compound  symmetry  method  calculated bandgap [eV]
ordered Ge0.25Si0.75O2  C2/m  HSE03  5.29